Simulation summary

We ran hybrid DFT (HSE06) on a defect pair of H in an interstitial position and P replacing Si in 4H-silicon carbide (P6₃mc, No. 186) (on the hexagonal site of Si, net spin 1 μB at charge +1 and 0 μB at charge 0, in a metastable form at charge 0) (remark: one charge is never the lowest (negative U); such barriers missed their lab check, and real ones can be far lower) and found that its Marcus barrier for conduction-band electron capture by the +1 charge state is 0.68 eV, its height of the crossing point above the initial-state minimum in the configuration coordinate diagram, hole capture at q = 0 is 0.41 eV and its Marcus barrier for hole capture in charge state 0 is 0.34 eV.

When a defect pair of Li in an interstitial position and a Si vacancy in silicon (Si) (net spin 2 μB at charge +1 and 3 μB at charge 0) is calculated with DFT (r2SCAN) (remark: the spin is unsure; other motions may carry the capture; from an extrapolated curve; such barriers missed their lab check, and real ones can be far lower), the Marcus barrier for conduction-band electron capture by the +1 charge state is 0.75 eV.